DFT results

hexagonal ZnO (P63mc) in which Al substitutes for 2.08% of the Zn (dopant concentration 8.8×10²⁰ cm⁻³), periodic dopants in charge state q = 0, undoped lattice parameters from r2SCAN, w/o SOC by TASK on r2SCAN geometries (remark: not checked against measurements) -> shift of the valence band edge on doping (aligned at the host's cores) -0.033 eV, spectral weight kept by the valence band edge 92 %, share of the valence band edge on Al 0.0 %, shift of the conduction band edge on doping (aligned at the host's cores) -0.059 eV, spectral weight kept by the conduction band edge 100 %, share of the conduction band edge on Al 0.6 %
Sn-substituted SiGe (F-43m, 1.56% Sn occupancy on the Si site, 3.7×10²⁰ cm⁻³), chemically ordered alloy, periodic neutral impurities, r2SCAN lattice of the undoped host, spin-orbit coupling neglected by HSE06 on r2SCAN geometries (remark: not checked against measurements) -> shift of the valence band edge on doping (aligned at the host's cores) 0.019 eV, spectral weight kept by the valence band edge 99 %, share of the valence band edge on Sn 1.9 %, shift of the conduction band edge on doping (aligned at the host's cores) 0.000 eV, spectral weight kept by the conduction band edge 99 %, share of the conduction band edge on Sn 0.9 %
SiGe (F-43m) with C on 6.25% of the Ge sites (1.5×10²¹ cm⁻³), ordered alloy, periodic array of neutral dopants, at the undoped r2SCAN lattice, no spin-orbit coupling by TASK on r2SCAN geometries (remark: not checked against measurements) -> shift of the valence band edge on doping (aligned at the host's cores) -0.040 eV, spectral weight kept by the valence band edge 92 %, share of the valence band edge on C 2.4 %, shift of the conduction band edge on doping (aligned at the host's cores) -0.068 eV, spectral weight kept by the conduction band edge 91 %, share of the conduction band edge on C 1.9 %
Si3Ge (P-4m2) doped with gallium to 7.5×10²⁰ cm⁻³ (6.25% of the germanium sites), chemically ordered alloy, periodic neutral impurities, r2SCAN lattice of the undoped host, spin-orbit coupling neglected by TASK on r2SCAN geometries (remark: not checked against measurements) -> shift of the valence band edge on doping (aligned at the host's cores) 0.118 eV, spectral weight kept by the valence band edge 97 %, share of the valence band edge on Ga 3.9 %, shift of the conduction band edge on doping (aligned at the host's cores) 0.075 eV, spectral weight kept by the conduction band edge 98 %, share of the conduction band edge on Ga 2.0 %
In2O3:Ga (Ia-3, [Ga] = 9.5×10²⁰ cm⁻³, 3.12% of In sites), r2SCAN cell dimensions of the dopant-free crystal, periodic neutral dopants on 6-coordinate sites with O ligands, local point group -3, spin-orbit effects excluded by TASK on r2SCAN geometries (remark: not checked against measurements; another form is close in energy, and other methods may prefer it) -> shift of the valence band edge on doping (aligned at the host's cores) 0.015 eV, spectral weight kept by the valence band edge 97 %, share of the valence band edge on Ga 0.3 %, shift of the conduction band edge on doping (aligned at the host's cores) -0.016 eV, spectral weight kept by the conduction band edge 100 %, share of the conduction band edge on Ga 1.8 %
Al-doped β-Ga2O3 (C2/m, 2.5% of Ga sites substituted, 9.5×10²⁰ cm⁻³), periodic neutral impurity centers of C_1h symmetry, 6 O in the first coordination shell, pristine r2SCAN lattice vectors, non-SOC calculation by r²SCAN (remark: not checked against measurements; another form is close in energy, and other methods may prefer it) -> shift of the valence band edge on doping (aligned at the host's cores) 0.011 eV, spectral weight kept by the valence band edge 99 %, share of the valence band edge on Al 0.0 %, shift of the conduction band edge on doping (aligned at the host's cores) 0.026 eV, spectral weight kept by the conduction band edge 100 %, share of the conduction band edge on Al 0.6 %
hexagonal ZnO (P63mc) in which Zr substitutes for 2.08% of the Zn (dopant concentration 8.8×10²⁰ cm⁻³), periodic dopants in charge state q = 0, undoped lattice parameters from r2SCAN, w/o SOC by HSE06 on r2SCAN geometries (remark: not checked against measurements) -> shift of the valence band edge on doping (aligned at the host's cores) -0.022 eV, spectral weight kept by the valence band edge 87 %, share of the valence band edge on Zr 0.1 %, shift of the conduction band edge on doping (aligned at the host's cores) -0.197 eV, spectral weight kept by the conduction band edge 98 %, share of the conduction band edge on Zr 0.9 %
2H-MoTe2 (P63/mmc) with As on 2.08% of the Te sites (5.4×10²⁰ cm⁻³), bulk layered crystal, periodic array of neutral dopants, at the undoped r2SCAN+rVV10 lattice, no spin-orbit coupling by r2SCAN on r2SCAN+rVV10 geometries (remark: not checked against measurements) -> shift of the valence band edge on doping (aligned at the host's cores) 0.127 eV, spectral weight kept by the valence band edge 79 %, share of the valence band edge on As 5.8 %, shift of the conduction band edge on doping (aligned at the host's cores) 0.029 eV, spectral weight kept by the conduction band edge 98 %, share of the conduction band edge on As 0.2 %
tellurium-doped 3C-SiC (F-43m) with [Te_Si] = 7.6×10²⁰ cm⁻³ (1.56% of that sublattice), periodic dopants in charge state q = 0, undoped lattice parameters from r2SCAN, w/o SOC by TASK on r2SCAN geometries (remark: not checked against measurements) -> shift of the valence band edge on doping (aligned at the host's cores) -0.046 eV, spectral weight kept by the valence band edge 98 %, share of the valence band edge on Te 0.2 %, shift of the conduction band edge on doping (aligned at the host's cores) -0.163 eV, spectral weight kept by the conduction band edge 98 %, share of the conduction band edge on Te 8.4 %
indium-doped 3C-SiC (F-43m) with [In_C] = 7.6×10²⁰ cm⁻³ (1.56% of that sublattice), periodic dopants in charge state q = 0, undoped lattice parameters from r2SCAN, w/o SOC by r²SCAN (remark: not checked against measurements) -> shift of the valence band edge on doping (aligned at the host's cores) -0.113 eV, spectral weight kept by the valence band edge 87 %, share of the valence band edge on In 0.6 %, spin splitting of the valence band edge (minority minus majority) 0.008 eV, shift of the conduction band edge on doping (aligned at the host's cores) 0.009 eV, spectral weight kept by the conduction band edge 96 %
tellurium-doped 3C-SiC (F-43m) with [Te_Si] = 4.5×10²⁰ cm⁻³ (0.926% of that sublattice), periodic dopants in charge state q = 0, undoped lattice parameters from r2SCAN, w/o SOC by TASK on r2SCAN geometries (remark: not checked against measurements) -> shift of the valence band edge on doping (aligned at the host's cores) -0.027 eV, spectral weight kept by the valence band edge 99 %, share of the valence band edge on Te 0.1 %, shift of the conduction band edge on doping (aligned at the host's cores) -0.111 eV, spectral weight kept by the conduction band edge 98 %, share of the conduction band edge on Te 6.1 %
In2O3 (Ia-3) with Y on 3.12% of the In sites (9.5×10²⁰ cm⁻³), periodic array of neutral dopants, site beside 6 O, at the undoped r2SCAN lattice, site symmetry 2, no spin-orbit coupling by TASK on r2SCAN geometries (remark: not checked against measurements; another form is close in energy, and other methods may prefer it) -> shift of the valence band edge on doping (aligned at the host's cores) -0.016 eV, spectral weight kept by the valence band edge 97 %, share of the valence band edge on Y 0.1 %, shift of the conduction band edge on doping (aligned at the host's cores) 0.097 eV, spectral weight kept by the conduction band edge 96 %, share of the conduction band edge on Y 0.6 %
GaN (space group P63mc) doped with 2.7×10²¹ cm⁻³ Mg (6.25% of the Ga sublattice), periodic dopants in charge state q = 0, undoped lattice parameters from r2SCAN, w/o SOC by TASK on r2SCAN geometries (remark: not checked against measurements) -> shift of the valence band edge on doping (aligned at the host's cores) 0.100 eV, spectral weight kept by the valence band edge 81 %, share of the valence band edge on Mg 1.0 %, spin splitting of the valence band edge (minority minus majority) 0.155 eV, shift of the conduction band edge on doping (aligned at the host's cores) 0.194 eV, spectral weight kept by the conduction band edge 97 %
Sn-substituted InAs (F-43m, 1.56% Sn occupancy on the In site, 2.8×10²⁰ cm⁻³), ordered doping with neutral centers, lattice parameters constrained to undoped r2SCAN+rVV10 values, excluding spin-orbit coupling by LAK on r2SCAN geometries (remark: not checked against measurements) -> shift of the valence band edge on doping (aligned at the host's cores) -0.020 eV, spectral weight kept by the valence band edge 99 %, share of the valence band edge on Sn 0.2 %, shift of the conduction band edge on doping (aligned at the host's cores) -0.059 eV, spectral weight kept by the conduction band edge 97 %, share of the conduction band edge on Sn 1.8 %
ZnO (P63mc) with Hf on 2.78% of the Zn sites (1.2×10²¹ cm⁻³), periodic array of neutral dopants, at the undoped r2SCAN lattice, no spin-orbit coupling by LAK on r2SCAN geometries (remark: not checked against measurements) -> shift of the valence band edge on doping (aligned at the host's cores) -0.003 eV, spectral weight kept by the valence band edge 82 %, share of the valence band edge on Hf 0.1 %, shift of the conduction band edge on doping (aligned at the host's cores) -0.050 eV, spectral weight kept by the conduction band edge 99 %, share of the conduction band edge on Hf 1.6 %
0.463 at.% C-substituted Si (Fd-3m, impurity density 2.3×10²⁰ cm⁻³), periodic dopants in charge state q = 0, undoped lattice parameters from r2SCAN, w/o SOC by r²SCAN (remark: not checked against measurements) -> shift of the valence band edge on doping (aligned at the host's cores) 0.000 eV, spectral weight kept by the valence band edge 98 %, share of the valence band edge on C 0.4 %, shift of the conduction band edge on doping (aligned at the host's cores) 0.003 eV, spectral weight kept by the conduction band edge 99 %, share of the conduction band edge on C 0.4 %